At the r2SCAN meta-GGA level, scandium chromium sulfide (ScCrS3) (space group Pnma, orthorhombic) shows a current spin polarization along the optimal direction of 0.0 %, a maximum altermagnetic splitting ΔE_max of 0.00 eV, an avg. altermagnetic splitting ΔE_avg of 0.000 eV and a stabilization energy of the best altermagnetic state over the best non-altermagnetic state of -2.3 meV per magnetic atom. According to r2SCAN meta-GGA, chromium rhenium oxide (Cr2ReO6) (space group P4_2/mnm, tetragonal) has a current spin polarization along the optimal direction of 0.0 %, a maximum altermagnetic splitting ΔE_max of 0.00 eV, an avg. altermagnetic splitting ΔE_avg of 0.000 eV and a stabilization energy of the best altermagnetic state over the best non-altermagnetic state of -14.0 meV per magnetic atom. At the r2SCAN meta-GGA level, Cu2 O5 P1 (space group C2/c, monoclinic) shows a current spin polarization along the optimal direction of 0.0 %, a maximum altermagnetic splitting ΔE_max of 0.00 eV, an avg. altermagnetic splitting ΔE_avg of 0.000 eV and a stabilization energy of the best altermagnetic state over the best non-altermagnetic state of -48.7 meV per magnetic atom. According to r2SCAN+U, cobalt orthogermanate (space group Fd-3m, cubic) has a current spin polarization along the optimal direction of 0.0 %, a maximum altermagnetic splitting ΔE_max of 0.00 eV and an avg. altermagnetic splitting ΔE_avg of 0.000 eV. According to r2SCAN+U, lithium manganese chloride (Li2MnCl4) (space group Imma, orthorhombic) has a current spin polarization along the optimal direction of 0.0 %, a maximum altermagnetic splitting ΔE_max of 0.00 eV, an avg. altermagnetic splitting ΔE_avg of 0.000 eV and a stabilization energy of the best altermagnetic state over the best non-altermagnetic state of -1.5 meV per magnetic atom. At the r2SCAN+rVV10 level, Mn2CrTe3 (space group P6322) shows a current spin polarization along the optimal direction of 0.0 %, a maximum altermagnetic splitting ΔE_max of 0.00 eV, an avg. altermagnetic splitting ΔE_avg of 0.000 eV and a stabilization energy of the best altermagnetic state over the best non-altermagnetic state of -36.8 meV per magnetic atom. According to r2SCAN meta-GGA, post-perovskite calcium iridate has a current spin polarization along the optimal direction of 0.0 %, a maximum altermagnetic splitting ΔE_max of 0.00 eV, an avg. altermagnetic splitting ΔE_avg of 0.000 eV and a stabilization energy of the best altermagnetic state over the best non-altermagnetic state of -28.2 meV per magnetic atom. According to r2SCAN meta-GGA, lead lanthanum copper oxide (PbLa2CuO6) (space group P2_1/c, monoclinic) has a current spin polarization along the optimal direction of 0.0 %, a maximum altermagnetic splitting ΔE_max of 0.00 eV, an avg. altermagnetic splitting ΔE_avg of 0.000 eV and a stabilization energy of the best altermagnetic state over the best non-altermagnetic state of -5.4 meV per magnetic atom. According to r2SCAN+U+rVV10, tungsten tetrachloride (space group C2, monoclinic) has a current spin polarization along the optimal direction of 0.0 %, a maximum altermagnetic splitting ΔE_max of 0.00 eV, an avg. altermagnetic splitting ΔE_avg of 0.000 eV and a stabilization energy of the best altermagnetic state over the best non-altermagnetic state of -21.1 meV per magnetic atom. According to r2SCAN meta-GGA, VCo2Ga5 (space group P42/m) has a current spin polarization along the optimal direction of 41 %, a maximum altermagnetic splitting ΔE_max of 0.61 eV, an avg. altermagnetic splitting ΔE_avg of 0.091 eV and a stabilization energy of the best altermagnetic state over the best non-altermagnetic state of 18.4 meV per magnetic atom. At the r2SCAN+U level, iron trifluoride (space group Cmcm, orthorhombic) shows a current spin polarization along the optimal direction of 0.0 %, a maximum altermagnetic splitting ΔE_max of 0.00 eV, an avg. altermagnetic splitting ΔE_avg of 0.000 eV and a stabilization energy of the best altermagnetic state over the best non-altermagnetic state of -0.2 meV per magnetic atom. At the r2SCAN+U level, vanadium(III) oxyfluoride (space group Pmn2_1, orthorhombic) shows a current spin polarization along the optimal direction of 0.0 %, a maximum altermagnetic splitting ΔE_max of 0.00 eV, an avg. altermagnetic splitting ΔE_avg of 0.000 eV and a stabilization energy of the best altermagnetic state over the best non-altermagnetic state of -103.9 meV per magnetic atom. At the r2SCAN meta-GGA level, rubidium iron bromide (RbFeBr3) (space group I4/mcm, tetragonal) shows a current spin polarization along the optimal direction of 0.0 %, a maximum altermagnetic splitting ΔE_max of 0.00 eV, an avg. altermagnetic splitting ΔE_avg of 0.000 eV and a stabilization energy of the best altermagnetic state over the best non-altermagnetic state of 0.0 meV per magnetic atom. According to r2SCAN+U, NiNbO3F (space group Cc) has a current spin polarization along the optimal direction of 0.0 %, a maximum altermagnetic splitting ΔE_max of 0.00 eV, an avg. altermagnetic splitting ΔE_avg of 0.000 eV and a stabilization energy of the best altermagnetic state over the best non-altermagnetic state of -2.0 meV per magnetic atom. At the r2SCAN meta-GGA level, silver magnesium oxide (Ag2MgO3) (space group I-4m2, tetragonal) shows a current spin polarization along the optimal direction of 0.0 %, a maximum altermagnetic splitting ΔE_max of 0.00 eV and an avg. altermagnetic splitting ΔE_avg of 0.000 eV. At the r2SCAN+U level, O'3-sodium nickelate (space group C2/m, monoclinic) shows a current spin polarization along the optimal direction of 0.0 %, a maximum altermagnetic splitting ΔE_max of 0.00 eV and an avg. altermagnetic splitting ΔE_avg of 0.000 eV. According to r2SCAN meta-GGA, pyrite-type nickel disulfide (space group Pa-3, cubic) has a current spin polarization along the optimal direction of 0.0 %, a maximum altermagnetic splitting ΔE_max of 0.00 eV, an avg. altermagnetic splitting ΔE_avg of 0.000 eV and a stabilization energy of the best altermagnetic state over the best non-altermagnetic state of -12.6 meV per magnetic atom. According to r2SCAN+rVV10, Tl2Cu3FeSe4 (space group P42/mcm) has a current spin polarization along the optimal direction of 0.0 %, a maximum altermagnetic splitting ΔE_max of 0.00 eV and an avg. altermagnetic splitting ΔE_avg of 0.000 eV. At the r2SCAN meta-GGA level, As1 Cu1 H1 O5 Pb1 (space group Pnma, orthorhombic) shows a current spin polarization along the optimal direction of 0.0 %, a maximum altermagnetic splitting ΔE_max of 0.00 eV, an avg. altermagnetic splitting ΔE_avg of 0.000 eV and a stabilization energy of the best altermagnetic state over the best non-altermagnetic state of -1.2 meV per magnetic atom. At the r2SCAN+U level, copper nickel oxide (CuNi2O3) (space group C2/c, monoclinic) shows a current spin polarization along the optimal direction of 0.0 %, a maximum altermagnetic splitting ΔE_max of 0.00 eV, an avg. altermagnetic splitting ΔE_avg of 0.000 eV and a stabilization energy of the best altermagnetic state over the best non-altermagnetic state of -0.9 meV per magnetic atom. According to r2SCAN+U, nickel(II) tungstate (space group P-42_1m, tetragonal) has a current spin polarization along the optimal direction of 0.0 %, a maximum altermagnetic splitting ΔE_max of 0.00 eV, an avg. altermagnetic splitting ΔE_avg of 0.000 eV and a stabilization energy of the best altermagnetic state over the best non-altermagnetic state of -3.7 meV per magnetic atom. At the r2SCAN meta-GGA level, double perovskite Ca3OsO6 shows a current spin polarization along the optimal direction of 0.0 %, a maximum altermagnetic splitting ΔE_max of 0.00 eV, an avg. altermagnetic splitting ΔE_avg of 0.000 eV and a stabilization energy of the best altermagnetic state over the best non-altermagnetic state of -33.6 meV per magnetic atom. At the r2SCAN meta-GGA level, manganese carbodiimide (space group R-3m, rhombohedral) shows a current spin polarization along the optimal direction of 0.0 %, a maximum altermagnetic splitting ΔE_max of 0.00 eV and an avg. altermagnetic splitting ΔE_avg of 0.000 eV. According to r2SCAN meta-GGA, F2 Ir1 O2 (space group Fdd2, orthorhombic) has a current spin polarization along the optimal direction of 45 %, a maximum altermagnetic splitting ΔE_max of 0.31 eV, an avg. altermagnetic splitting ΔE_avg of 0.077 eV and a stabilization energy of the best altermagnetic state over the best non-altermagnetic state of 2.4 meV per magnetic atom.